compound, symmetry, case, method, remark, result, expt.
hexagonal dicobalt germanide, P6_3/mmc, -, DFT-r2SCAN, -, density of electronic states g(E) within roughly 0.2 eV on either side of the Fermi level 0.944 states/eV per atom, -
Co-Fe compound CoFe3, C2/m, -, MEAM (force field), doubtful, Hill-averaged shear modulus GH 54.89 GPa; Young's modulus (Voigt–Reuss–Hill average) 150.0 GPa; highest Γ-point phonon frequency of the simulation cell 289.0 1/cm; Poisson's ratio (Voigt–Reuss–Hill average) 0.367; aggregate compressional wave velocity VP 5.674 km s⁻¹; S-wave velocity of the polycrystalline material 2.603 km s⁻¹, -
MoAlN, P4/nmm, -, optB86b-vdW, -, density of electronic states g(E) within roughly 0.2 eV on either side of the Fermi level 0.435 states/eV per atom, -
Ti-Nb-Al compound TiNbAl4, Amm2, -, PW91, -, mean atomic volume 16 Å³/atom, -
ordered ZnS0.5Se0.5, P-4m2, under biaxial strain of -1.5% in the (100) plane, DFT-PBEsol, -, frequency of the lowest Γ-point optical mode (negative values denote imaginary frequencies) 70.00 1/cm; average electronic part of the relative permittivity 6.705, -
NaCl-type silver monofluoride, -, uniaxial strain ε = +2.4% along [001], DFT-PBEsol, -, average vF 2.413 10⁵ m/s, -
NaH6TeO6F, R3, uniaxial strain ε = -0.8% along [0001], DFT-PBE, -, conduction-band effective mass 0.74 m_e, -
Fe-Co-Pt-Ag compound Fe3CoPt4Ag4, Pmm2, -, PET-OMat-S (machine-learned potential), -, frequency of the lowest Γ-point optical mode (negative values denote imaginary frequencies) 51.45 1/cm, -
scandium orthoaluminate, R32, "R3 configuration, 29% heteroatomic pairs", DFT-PBEsol, -, hole effective mass mh* harmonically averaged over directions 2.598 m_e; ΔE vs. R3c order 35.92 meV/atom, -
ordered GeTe0.5Se0.5, Pmc2_1, under biaxial strain of +2.4% in the (001) plane, rVV10, -, mean atomic volume 29 Å³/atom, -
CoFeF5 (cobalt iron fluoride), P2_1/c, -, PBE+U, -, mean atomic volume 14 Å³/atom, -
cuprous iodide, P-3m1, -, PBE+D3(BJ), -, enthalpy of formation -0.3 eV per atom, "CuI (marshite, F-43m): formation enthalpy -0.351 eV/atom (298 K)"
ZrMg2GeO6, R3, -, SevenNet-0 (machine-learned potential), -, bulk elastic modulus 139 GPa, -
Ga3PAs2, P3m1, -, GFN1-xTB (tight binding), -, mean atomic volume 24 Å³/atom, -
Ta3SbO10, P4mm, at p = 3 GPa, DFT-r2SCAN, -, computed lowest direct bandgap 2.238 eV, -
NdYAu2Bi4, P4mm, -, MACE-MPA-0 (machine-learned potential), -, bulk elastic modulus 57 GPa, -
dibismuth tritelluride, R-3m, under biaxial strain of +0.8% in the (0001) plane, GFN1-xTB (tight binding), -, frequency of the lowest Γ-point optical mode (negative values denote imaginary frequencies) 45.23 1/cm, -
niobium(III) nitride, P6_3mc, -, DFT-PBE, -, enthalpy of formation -0.8 eV per atom, "NbN (ε, hexagonal, P63/mmc): formation enthalpy -234 kJ/mol"
Ge2SiN4, Cc, uniaxial strain ε = -3% along [010], DFT-HSE06, -, computed electronic band gap 4.3 eV, -
AlAsS2Se2, P-4, uniaxial strain ε = -2% along [110], PET-OMat-S+D3(BJ) (machine-learned potential), -, E(ε) − E(0) 0.263 meV/atom; stress along the uniaxial loading direction (positive for tension) -0.146 GPa, -
ordered Bi2S1.5Se1.5, -, 2D form, PBEsol+D3, -, valence band maximum below the vacuum level 6.3 eV, -
ordered Mg0.125Zn0.875S0.75Se0.25, P3m1, under biaxial strain of -3% in the (0001) plane, DFT-r2SCAN, -, hole effective mass mh* harmonically averaged over directions 0.437 m_e; E(ε) − E(0) 18.36 meV/atom; average in-plane stress (σxx + σyy)/2 (tensile > 0) -4.785 GPa, -
Bi2FeScO6 (bismuth iron scandium oxide), R3, -, DFT-PBE, doubtful, hole effective mass mh* harmonically averaged over directions 3.048 m_e, -
SnCuO2 (tin copper oxide), -, 2D form, DFT-PBEsol, doubtful, density of electronic states g(E) within roughly 0.2 eV on either side of the Fermi level 0.255 states/eV per atom, -
ZrNbF6 (zirconium niobium fluoride), Fm-3m, -, r2SCAN+rVV10, -, mean atomic volume 18 Å³/atom, -
strontiofluorite (strontium difluoride), -, -, DFT-PBE, doubtful, hole effective mass mh* harmonically averaged over directions 2.187 m_e, -
ordered AlAs0.5Sb0.5, R3m, -, DFT-PBE, -, mean atomic volume 27 Å³/atom, -
ordered Mg3Sb1.5As0.5, R-3m, -, DFT-PBEsol, -, mean atomic volume 27 Å³/atom, -
ordered Cd0.5Zn0.5C2N2S2, I-4, -, HSE06@PBE, -, computed electronic band gap 4.8 eV, -
kieserite-type MgH2SeO5, -, uniaxial strain ε = -3% along [010], HSE06@PBE, -, computed electronic band gap 5.5 eV, -
gallium sesquitelluride, -, 2D form, DFT-PBEsol, -, work function Φ 5.1 eV, -
Sn5Ge11, P3m1, -, GFN1-xTB (tight binding), -, mean atomic volume 27 Å³/atom, -